Simulation summary

formula & symmetry & system & method & remark & on-site IFC of N (softest axis) [eV/Å²] & middle eigenvalue of the on-site force-constant matrix of N [eV/Å²] & on-site force constant of N along the stiffest direction [eV/Å²] \\
\hline
wurtzite BeO & - & nitrogen incorporated on the oxygen sublattice, neutral charge state with 1 unpaired electron & DFT (PBEsol) & - & 14.5 & 20.8 & 20.8 \\
cubic diamond (C) & - & substitutional nitrogen, in the q = -1 charge state & HSE06 hybrid DFT & from a small supercell, whose images affect the defect strongly & 25.3 & 57.8 & 57.8 \\
zinc-blende BP & F-43m & interstitial N, charge +1 & r2SCAN meta-GGA & - & 5.2 & 34.1 & 47.6 \\
beta-Ga$_{2}$O$_{3}$ & C2/m, #12 & nitrogen incorporated on the oxygen sublattice, threefold-coordinated O site with two tetrahedral Ga neighbors, neutral charge state with 1 unpaired electron & DFT (PBEsol) & - & 4.8 & 23.7 & 24.4 \\
cubic BAs & F-43m, #216 & interstitial nitrogen atom, in the q = -1 charge state & DFT (PBEsol) & from a small supercell, whose images affect the defect strongly; rough, as an atom is too loosely held to be harmonic; rough, as it relaxed to another structure than r2SCAN's; that move may be an artifact of one k-point; rough, as its distortion may be an artifact of one k-point & 1.6 & 12.7 & 59.9 \\
bixbyite In$_{2}$O$_{3}$ & - & nitrogen incorporated on the oxygen sublattice, neutral charge state with 1 unpaired electron & r2SCAN meta-GGA & - & 6.3 & 10.0 & 18.3 \\